Simulation summary

Within r2SCAN+rVV10, Fm-3m Cu(111) on I41/amd ScVO4(101) is found to have a shortest interatomic distance across the interface of 2.09 Å and a dipole-induced potential shift at the interface of 1.11 eV.

Within r2SCAN+rVV10, Fm-3m TiC(100) on P-3m1 CaMg2As2(0001) is found to have a shortest interatomic distance across the interface of 2.02 Å and a dipole-induced potential shift at the interface of 2.16 eV.

Within r2SCAN+rVV10, a tetragonal Hf5Te4(110)/InSe(0001) [P-6m2] junction is found to have a shortest interatomic distance across the interface of 2.84 Å and a dipole-induced potential shift at the interface of -0.741 eV.

Within r2SCAN+rVV10, a tetragonal Ni3P(100)/tetragonal Cu2HgSiTe4(001) junction is found to have a shortest interatomic distance across the interface of 2.29 Å and a dipole-induced potential shift at the interface of 0.400 eV.